We ran PBEsol+DMFT on a neutral Au vacancy in Mn2AuN in R-3m (28-atom cell) and found that its largest lasting moment of a d shell in the paramagnet is 4.048 μB and its largest instantaneous moment of a d shell is 4.153 μB.
When a (11-20)-oriented CsCrTe2 surface in R-3m, no. 166 (8.3 Å film) is calculated with PBEsol+DMFT, the largest lasting moment of a d shell in the paramagnet is 3.645 μB and the largest instantaneous moment of a d shell is 3.826 μB.
When the point defect V_Ti^{0} (6-fold site) in Ti3InN2 in P63/mmc, no. 194 (48-atom cell) is calculated with PBEsol+DMFT, the largest lasting moment of a d shell in the paramagnet is 0.167 μB and the largest instantaneous moment of a d shell is 1.541 μB.
We ran PBEsol+DMFT on NbRu2Fe in P4/mmm, no. 123 and found that its largest lasting moment of a d shell in the paramagnet is 2.721 μB and its largest instantaneous moment of a d shell is 2.911 μB.